{"formula": "polar orthorhombic (Pca21) ZrO2 with Sr on 6.25% of the cation sites and compensating vacancies on 3.12% of the O sites, with the dopants filling adjacent cation planes in turn, normal to the polar phase's c axis", "case": "stress-free, Zr30Sr2O62 cell", "xc": "r2SCAN+rVV10", "average Bader charge of Sr [e]": 1.59, "average Bader charge of Zr [e]": 2.68, "average Bader charge of O [e]": -1.35}
{"formula": "monoclinic (P21/c) ZrO2 with Sr on 3.12% of the cation sites and compensating vacancies on 1.56% of the O sites", "case": "clamped to the polar phase's (001) plane at -3% biaxial strain, in its own lowest orientation, one quasi-random Zr31SrO63 cell", "xc": "r2SCAN+rVV10", "average Bader charge of Sr [e]": 1.59, "average Bader charge of Zr [e]": 2.67, "average Bader charge of O [e]": -1.34}
{"formula": "t-Hf₀.₅Zr₀.₅O₂:Sr (P42/nmc) with 3.12% Sr on the cation sublattice and 1.56% charge-compensating V_O on the O sublattice", "case": "stress-free, one quasi-random Zr16Hf15SrO63 cell", "xc": "r2SCAN+rVV10", "remark": "the tetragonal cell is distorted, and is tetragonal only on average", "average Bader charge of Sr [e]": 1.60, "average Bader charge of Hf [e]": 2.73, "average Bader charge of Zr [e]": 2.69, "average Bader charge of O [e]": -1.36}
{"formula": "HfO₂:Sr (6.25 cat%) in the monoclinic P21/c phase with compensating V_O on 3.12% of sites", "case": "clamped to the polar phase's (001) plane at -2% biaxial strain, in its own lowest orientation, one quasi-random Hf30Sr2O62 cell", "xc": "r2SCAN+rVV10", "average Bader charge of Sr [e]": 1.59, "average Bader charge of Hf [e]": 2.70, "average Bader charge of O [e]": -1.36}
{"formula": "HfO₂:Sr (3.12 cat%) in the monoclinic P21/c phase with compensating V_O on 1.56% of sites", "case": "clamped to the polar phase's (111) plane at +3% biaxial strain, in its own lowest orientation, one quasi-random Hf31SrO63 cell", "xc": "r2SCAN+rVV10", "average Bader charge of Sr [e]": 1.59, "average Bader charge of Hf [e]": 2.72, "average Bader charge of O [e]": -1.36}
{"formula": "Hf₀.₅Zr₀.₅O₂:Sr (6.25 cat%) in the monoclinic P21/c phase with compensating V_O on 3.12% of sites", "case": "clamped to the polar phase's (111) plane at 0% biaxial strain, in its own lowest orientation, one quasi-random Hf15Zr15Sr2O62 cell", "xc": "r2SCAN+rVV10", "remark": "the monoclinic phase is strongly distorted", "average Bader charge of Sr [e]": 1.60, "average Bader charge of Hf [e]": 2.72, "average Bader charge of Zr [e]": 2.68, "average Bader charge of O [e]": -1.36}
{"formula": "Hf₀.₅Zr₀.₅O₂:Sr (3.12 cat%) in the monoclinic P21/c phase with compensating V_O on 1.56% of sites", "case": "clamped to the polar phase's (111) plane at 0% biaxial strain, in its own lowest orientation, one quasi-random Zr16Hf15SrO63 cell", "xc": "r2SCAN+rVV10", "remark": "the monoclinic phase is strongly distorted", "average Bader charge of Sr [e]": 1.60, "average Bader charge of Hf [e]": 2.72, "average Bader charge of Zr [e]": 2.69, "average Bader charge of O [e]": -1.36}
{"formula": "Sr-doped antipolar orthorhombic Pbca ZrO₂ with 3.12% Sr on the cation sites and 1.56% charge-compensating O vacancies on the O sites", "case": "stress-free, one quasi-random Zr31SrO63 cell", "xc": "r2SCAN+rVV10", "average Bader charge of Sr [e]": 1.60, "average Bader charge of Zr [e]": 2.69, "average Bader charge of O [e]": -1.35}
{"formula": "ZrO₂ in the tetragonal P42/nmc phase with 6.25% strontium and 6.25% molybdenum substitution on the cation sublattice", "case": "stress-free, one quasi-random Zr28Sr2Mo2O64 cell", "xc": "r2SCAN+rVV10", "average Bader charge of Sr [e]": 1.60, "average Bader charge of Zr [e]": 2.69, "average Bader charge of Mo [e]": 2.81, "average Bader charge of O [e]": -1.32}
{"formula": "Sr-doped antipolar orthorhombic Pbca HfO₂ with 9.38% Sr on the cation sites and 4.69% charge-compensating O vacancies on the O sites", "case": "stress-free, one quasi-random Hf29Sr3O61 cell", "xc": "r2SCAN+rVV10", "average Bader charge of Sr [e]": 1.60, "average Bader charge of Hf [e]": 2.71, "average Bader charge of O [e]": -1.37}